* SrYPb6 [Fm-3m]: HSE06 cell volume per atom 29.8 Å³/atom
* CuMoRu$_{5}$W [Amm2, No. 38]: PBEsol cell volume per atom 13.6 Å³/atom
* Ti2VSe6 [C2/m]: rVV10 cell volume per atom 22.5 Å³/atom
* V4Cu3Ni [Fmm2]: PBEsol cell volume per atom 11.9 Å³/atom
* ordered Cd$_{0.4}$Hg$_{0.6}$S$_{0.6}$Se$_{0.4}$ [Imm2, No. 44]: HSE06 cell volume per atom 27.1 Å³/atom
* ordered Cd$_{0.6}$Zn$_{0.4}$Se$_{0.2}$Te$_{0.8}$ [Imm2, No. 44]: Stillinger-Weber (force field) cell volume per atom 30.4 Å³/atom
* ZrFe4Ge2 [P42/mnm]: HSE06 (remark: doubtful) cell volume per atom 14.8 Å³/atom
* Co$_{7}$Fe$_{2}$HfZr$_{2}$ [C2, No. 5]: PET-OMat-S (machine-learned potential) cell volume per atom 13.3 Å³/atom
* Cs2PtF4Br2 [I4/mmm]: HSE06 cell volume per atom 25.7 Å³/atom
* Te$_{4}$Ti$_{2}$Zr [C2/m, No. 12]: r2SCAN cell volume per atom 25.7 Å³/atom
* MnPRb [P4/nmm, No. 129]: MACE-MPA-0 (machine-learned potential) cell volume per atom 27.6 Å³/atom
* MgLa2FeSe6 [R-3]: MACE-MPA-0 (machine-learned potential) cell volume per atom 23.9 Å³/atom
* AlGaMgS$_{3}$Te [P1, No. 1]: PBEsol+D3(BJ) cell volume per atom 23.3 Å³/atom
* Mg$_{3}$S$_{2}$Te [Cm, No. 8]: HSE06 cell volume per atom 25.9 Å³/atom
* BCuHg$_{2}$Se$_{4}$ [C2, No. 5]: PET-MAD-S 1.6+D3(BJ) (machine-learned potential) cell volume per atom 22.1 Å³/atom
* CuTiZr [Cm, No. 8]: PET-OMat-S (machine-learned potential) cell volume per atom 17.4 Å³/atom
* IO$_{2}$SrY [I4mm, No. 107]: HSE06 cell volume per atom 22.8 Å³/atom
* BaGaGeH [P3m1]: PBEsol cell volume per atom 20.4 Å³/atom
* CoCrP [Pnma, No. 62]: PET-OMat-S (machine-learned potential) cell volume per atom 11.2 Å³/atom
* TaW$_{6}$ [I4/mmm, No. 139]: EAM (force field) cell volume per atom 16.1 Å³/atom
* Ba$_{8}$La [I4/mmm, No. 139]: MACE-MPA-0 (machine-learned potential) cell volume per atom 58.6 Å³/atom
* A15 Nb$_{3}$Te: HSE06 cell volume per atom 17.9 Å³/atom
* Rb3RhCl2F4 [C2/m]: SevenNet-0 (machine-learned potential) cell volume per atom 26.1 Å³/atom
* YbGa2Al2 [I4/mmm]: r2SCAN+SOC cell volume per atom 18.9 Å³/atom